Calculated properties

Within r2SCAN, Al diffusion along the bcc-Mo Σ13 (510)[001] symmetrical tilt grain boundary (remark: this method missed its lab check) is found to have a vacancy-mediated migration barrier of substitutional Al on Mo sites along [15̄0], as an Al–vacancy pair of 3.25 eV and a migration energy of the Al interstitial or interstitialcy along [001] of 1.90 eV.